DFT results

| crystal | space group | system | theory | remark | calculated band gap [eV] | lab value |
|---|---|---|---|---|---|---|
| NaZr$_{3}$O$_{6}$ | No. 8 | - | N12 | - | 0.00 | - |
| Li$_{4}$UO$_{5}$ | No. 87 | ε$_{biax}$ = +2.25% in the (001) plane | DD-r2SCANH | - | 5.02 | - |
| Ba3SrNb2O9 | P63/mmc | +2% biaxial strain in the (0001) plane | PBE0@PBE | - | 5.90 | - |
| NbRu$_{2}$RhAl$_{2}$ | No. 99 | - | hybrid DFT (HSE06) | - | 0.00 | - |
| Zr$_{2}$CrMnCo$_{2}$ | No. 63 | ε$_{biax}$ = -3% in the (100) plane | DFT (r2SCAN) | doubtful: it relaxed to a cell whose proportions differ from the given one's by over 8% | 0.00 | - |
| InYAl$_{2}$N$_{4}$ | No. 156 | ε$_{biax}$ = +3% in the (0001) plane | hybrid DFT (HSE06) | - | 2.40 | - |
| NbMo$_{2}$Se$_{2}$Te$_{4}$ | No. 156 | - | DFT (r2SCAN) | - | 0.00 | - |
| BaPbTe$_{2}$ | No. 123 | - | hybrid DFT (HSE06) | - | 1.63 | - |
| Cd2Hg2Te3S | P1 | -3% uniaxial strain along [001] | mBEEF | - | 0.24 | - |
| IrCo$_{2}$Ni$_{2}$Si$_{10}$ | No. 160 | under 3 GPa | MGGAC | - | 0.00 | - |
| TiVO4 | I-4m2 | +0.75% biaxial strain in the (001) plane | DFT (PBEsol) | - | 0.00 | - |
| In$_{3}$GaAl$_{4}$SbAs$_{7}$ | No. 6 | - | DFT (r2SCAN) | - | 0.41 | - |
| Sr$_{2}$GaSiN | No. 11 | - | DFT-LDA | doubtful: the gap is so narrow that the bands may be crossed or inverted | 0.02 | - |
| RhCo$_{2}$Ni | No. 25 | - | PBEsol+SOC | - | 0.00 | - |
| perfluoronaphthalene (C$_{10}$F$_{8}$) | - | under 1 GPa | HSE06+D3 | - | 4.03 | - |
| Hg$_{2}$PoTe | No. 123 | ε_[110] = +1%, uniaxial | HSE12 | - | 0.00 | - |
| Au$_{6}$In$_{2}$Sn | No. 12 | - | hybrid DFT (HSE06) | - | 0.00 | - |
| Sn$_{4}$SeS$_{5}$Te$_{2}$ | No. 1 | - | DFT-LDA | - | 0.00 | - |
| ε-triiron nitride | - | magnetic configuration: parallel | hybrid DFT (HSE06) | - | 0.00 | - |
| PbS | Amm2 | +0.5% biaxial strain in the (001) plane | sX-LDA | - | 0.36 | unstrained PbS (Fm-3m): band gap 0.4 eV (298 K) |
| TaW$_{2}$N$_{3}$ | No. 155 | - | SCAN | - | 0.00 | - |
| C$_{5}$H$_{8}$NO$_{3}$PS | No. 14 | under 4.5 GPa | HSE06+D3(BJ) | - | 3.75 | - |
| Hf$_{2}$ZrN$_{2}$ | No. 160 | - | DFT (PBEsol) | - | 0.00 | - |
| Li3AuTe2 | I4132 | - | DFT (r2SCAN) | - | 2.03 | - |